First-principles data

| Crystal | Symmetry | System | Method | Remark | Result |
|---|---|---|---|---|---|
| Li₈In | I4/mmm | fixed Li₈Ag cell | SCAN | doubtful: the k-mesh, or the interpolation on it, may be too coarse | mean density of states in a window of roughly ±0.2 eV centred on EF 0.371 states/eV per atom |
| Ir3Si2 | P-3m1 | +2% biaxial strain in the (0001) plane, other dimensions held | HSE06 | - | mean density of states in a window of roughly ±0.2 eV centred on EF 0.175 states/eV per atom |
| Ti₂CoSb | P2₁/m | - | GGA-PBEsol | - | mean density of states in a window of roughly ±0.2 eV centred on EF 0.814 states/eV per atom; Voigt–Reuss–Hill shear modulus 55.18 GPa; polycrystalline Young's modulus (Hill) 145.2 GPa; Poisson's ratio from the Hill-averaged bulk and shear moduli 0.315; longitudinal sound velocity vl (polycrystalline) 5.425 km s⁻¹; S-wave velocity of the polycrystalline material 2.818 km s⁻¹ |
| Pd₃In | Pm-3m | biaxially strained by +3.6% in the (110) plane | r²SCAN | - | mean density of states in a window of roughly ±0.2 eV centred on EF 0.733 states/eV per atom; Fermi velocity averaged over the Fermi surface 3.823 10⁵ m/s; strain-induced change in total energy 27.11 meV/atom; mean in-plane stress σ∥ (positive = tensile) 7.358 GPa |
| 6R-tantalum(IV) selenide | R3m | under 3 GPa pressure | OFR2 | - | mean density of states in a window of roughly ±0.2 eV centred on EF 0.588 states/eV per atom |
| ordered LaAl₀.₇₅In₀.₂₅ | C2/m | - | rVV10 | - | mean density of states in a window of roughly ±0.2 eV centred on EF 0.589 states/eV per atom |
| LaTiNi2Ge2 | P-3m1 | +3% biaxial strain in the (0001) plane | TM | - | mean density of states in a window of roughly ±0.2 eV centred on EF 0.719 states/eV per atom |
| Sc₂TaMn₂ | Cmmm | - | GGA-PBEsol | - | mean density of states in a window of roughly ±0.2 eV centred on EF 0.931 states/eV per atom; spin polarization near the Fermi level -34.50 %; maximum spin magnetic moment on a single atom 0.678 μ_B |
| MAX-phase Ta₂GaC | - | under 16 GPa pressure | SG4 | - | mean density of states in a window of roughly ±0.2 eV centred on EF 0.334 states/eV per atom |
| Y₃FeSn | Pm-3m | - | PBEsol+SOC | - | mean density of states in a window of roughly ±0.2 eV centred on EF 0.803 states/eV per atom |
| Fe₅Pt₃ | I4/mmm | - | BLYP | - | mean density of states in a window of roughly ±0.2 eV centred on EF 0.936 states/eV per atom; spin polarization near the Fermi level -63.13 %; maximum spin magnetic moment on a single atom 2.758 μ_B |
| HfZr₄C₄N | I4/mmm | - | SCAN | - | mean density of states in a window of roughly ±0.2 eV centred on EF 0.146 states/eV per atom |